First-principles data

r2SCAN+rVV10 run on Sn(NMe2)4 adsorbed on Ir(111), with a quarter layer of O in fcc hollows (2×2), associative (non-dissociative) adsorption at 0.98 nm⁻² (remark: partly dissociated, with a bond stretched by over 18%) finished: deformation energy of the surface = 0.63 eV, deformation energy of the adsorbate = 2.51 eV, interaction energy of the deformed adsorbate and surface = -6.69 eV, nonlocal dispersion term of the adsorption energy = -1.51 eV
r2SCAN+rVV10 run on octafluorocyclobutane adsorbed on TiN(111), with a full layer of NH in the places of the next N, coverage 1.08 per nm², intact (remark: an idealized termination) finished: deformation energy of the surface = 0.00 eV, deformation energy of the adsorbate = 0.00 eV, interaction energy of the deformed adsorbate and surface = -0.36 eV, nonlocal dispersion term of the adsorption energy = -0.30 eV